Q: What does PBE give for HfMn6Ga2Ge4 (P6/mmm)?
A: The crystallographic density Dx is 8.46 g cm⁻³, the E_hull (compound itself excluded from the hull) is 12 meV atom⁻¹, the cohesive energy Ec is 4.08 eV/atom and the Fermi-level density of states is 0.50 per eV per atom.

Q: What does PBE give for CsLuS2 (R-3m)?
A: The crystallographic density Dx is 5.47 g cm⁻³, the E_hull (compound itself excluded from the hull) is -105 meV atom⁻¹ and the cohesive energy Ec is 4.55 eV/atom.